SrAuCuGe2 (I-4m2), +0.75% biaxial strain in the (001) plane
functional: GGA-PBEsol
lattice constant a: 4.372 Å
lattice constant c: 10.29 Å
density: 8.329 g/cm³
mean distance to the nearest neighbour: 2.698 Å
shortest distance from Sr to its first shell of neighbours: 3.340 Å
longest distance from Sr to its first shell of neighbours: 3.376 Å